| crystal | system | method | remark | most negative segregation energy among the sites, from the most stable site in bulk Rh (negative = attractive) [eV] |
|---|---|---|---|---|
| Si at the Σ9 (221)[1-10] symmetric tilt grain boundary in fcc Rh | areal solute density 1.15 atoms/nm² | RPBE | the same calculation in r2SCAN missed its lab check | -0.54 |